Calculated properties

ordered Mg0.5Cd0.5Te0.25S0.75(120) surface (Pmn21) / r2SCAN+rVV10 / γ_surf 0.51 J/m2
Zr4Mn3Fe3Co2(11-23) surface (R-3m) / r2SCAN / γ_surf 2.28 J/m2
ScIn7Ge7O24(CO4) (P1), (100) face / r2SCAN / γ_surf 1.03 J/m2
ordered W0.5Mo0.5(201) surface (Cmmm) / r2SCAN / γ_surf 3.70 J/m2
RhGeP(001) surface (Pmn21) / r2SCAN / γ_surf 1.41 J/m2
Hg10TcSiSe4S8(100) surface (P1) / r2SCAN+rVV10 (remark: perhaps lowered by a distortion) / γ_surf 0.37 J/m2
HfTe3(10-3) surface (P21/m) / vdW-DF-cx (remark: perhaps lowered by a distortion) / γ_surf 0.35 J/m2
Ca2ZrO4(100) surface (Pbca) / r2SCAN / γ_surf 1.11 J/m2
Ba3Pd8Hg(01-12) surface (R3m) / r2SCAN / γ_surf 0.98 J/m2
Sc4Mg2HfTaAs8 (Cmmm), (101) surface / r2SCAN / γ_surf 0.62 J/m2
(NH4)3NaSn4F12(02-1) surface (P1) / r2SCAN / γ_surf 0.22 J/m2
Sb9Te(0001) surface (R-3m) / r2SCAN+rVV10 / γ_surf 0.19 J/m2
La8AuTa7O32(001) surface (P1) / r2SCAN (remark: may be polar) / γ_surf 1.13 J/m2
LiSbTeO6(0001) surface (P-31c) / r2SCAN / γ_surf 0.21 J/m2
Sr9Bi2Te6(12-1) surface (P21/c) / r2SCAN+rVV10 (remark: perhaps lowered by a distortion) / γ_surf 0.61 J/m2
K2Ba5F12(10-2) surface (P1) / r2SCAN+rVV10 / γ_surf 0.38 J/m2
Ba2GaTaO6 (Fm-3m), (110) surface / r2SCAN / γ_surf 1.21 J/m2
hexagonal close-packed Xe(10-11) surface / r2SCAN+rVV10 / γ_surf 0.08 J/m2
Ca4MnSi3(103) surface (I4/mcm) / r2SCAN / γ_surf 0.93 J/m2
NiPd2Si3(013) surface (Pnma), no spin / r2SCAN / γ_surf 1.33 J/m2
Pb2HfO4(0001) surface (R-3m) / r2SCAN+U / γ_surf 0.04 J/m2
RhPtP(100) surface (F-43m) / r2SCAN / γ_surf 1.15 J/m2
ordered AlAs0.5P0.5(120) surface (Pmc21) / r2SCAN / γ_surf 0.85 J/m2
KSbO3 (R-3), (0001) surface / r2SCAN+rVV10 / γ_surf 0.38 J/m2
Rh4Hf3Te4(100) surface (P-43m) / r2SCAN / γ_surf 1.34 J/m2
AlZr2SiTe2(001) surface (P-4m2) / r2SCAN / γ_surf 0.09 J/m2
La4O4TeSe(001) surface (P4/mmm), another cut / r2SCAN (remark: may be polar) / γ_surf 1.66 J/m2
Nb3AsS6 (P63/mcm), (0001) surface / r2SCAN / γ_surf 0.10 J/m2
RbW2O6(201) surface (Pmma) / r2SCAN / γ_surf 0.76 J/m2
Na7EuBe8SiO4(AsO4)7(110) surface (C2) / r2SCAN (remark: may be polar) / γ_surf 0.72 J/m2
PbGd12In3O24(0001) surface (R-3) / r2SCAN (remark: may be polar) / γ_surf 1.15 J/m2
NiPtZn2(101) surface (P4/mmm), no spin / r2SCAN / γ_surf 1.74 J/m2